First-principles data

Within r²SCAN, TlNi2S2 (I4/mmm, No. 139) is found to have a rms displacement along one axis at 0 K (Tl) of 0.050 Å, a rms displacement along one axis at 0 K (Ni) of 0.050 Å and a rms displacement along one axis at 0 K (S) of 0.055 Å. HfSnS3 (Pnma, No. 62) was studied in r²SCAN+rVV10, where its rms displacement along one axis at 0 K (Hf) equals 0.035 Å, its rms displacement along one axis at 0 K (Sn) equals 0.048 Å and its rms displacement along one axis at 0 K (S) equals 0.051 Å.